Computed values

| formula | system | theory | ionization energy [eV] |
|---|---|---|---|
| Si7C | two-dimensional (2D) nanosheet | GGA-PBEsol | 4.8 |
| Hf2SnS6 | two-dimensional (2D) nanosheet | GGA-PBEsol | 6.5 |